Calculated properties

When AgAuIn₄ in #38 is calculated with MACE-MPA-0 (machine-learned potential), the max. Γ phonon freq. (computed cell) is 138.6 1/cm.

When Rh4Ni in R-3m is calculated with HSEsol, the magnetic moment is 0.29 Bohr magnetons per atom.

When Ir5Ga3 in Cmmm (on the lattice of Co5Ga3) is calculated with DFT-r2SCAN, the mean nearest-neighbor separation is 2.440 Å and the mean first-shell distance ⟨R⟩ for the Ir site is 2.587 Å.

When F₄La₂Se₂Sr in #139 (on the lattice of SrLa2S2F4) is calculated with DFT-PBEsol, the elastic stiffness coefficient c33 is 153.6 GPa, the elastic stiffness coefficient c44 is 52.43 GPa, the VRH Poisson's ratio is 0.301, the isotropic aggregate VP is 5.315 km s⁻¹, the speed of sound (shear waves, polycrystal) is 2.834 km s⁻¹ and the Debye temperature derived from elastic moduli is 362.6 K.